Computed values

- Si(100)-(2×1) surface with one NH₂ and one H per dimer and all NH₂ groups aligned on one side of the row, reaction Ru(tmm)(CO)3 → Ru(tmm)(CO)2* + CO (Ru(tmm)(CO)3 = tricarbonyl(trimethylenemethane)ruthenium) at a full inhibitor layer of butanethiol (bound by BuSH + NH2* → C4H9S* + NH3; 3.4 per nm²), less one molecule per cell,, 1.18 nm² of surface per supercell: r2SCAN+rVV10 (remark: not checked against measurements) reaction energy (from the separated reactants to the adsorbed products) 1.11 eV
- pristine Cu(111), reaction [C6H6N]* + Ta(NtBu)(NMe2)3 → NMe2* + [C6H6N]Ta(NtBu)(NMe2)2 (Ta(NtBu)(NMe2)3 = (tert-butylimido)tris(dimethylamido)tantalum) at a full inhibitor layer of aniline (bound by aniline → C6H6N* + ½ H2; 5.4 per nm²), 1.48 nm² of surface per supercell: rev-vdW-DF2//r2SCAN+rVV10 (remark: not checked against measurements; a surface atom is drawn up, over an unknown barrier) reaction energy (from the separated reactants to the adsorbed products) 0.44 eV, reaction energy (from the separated reactants to the separated products) 1.62 eV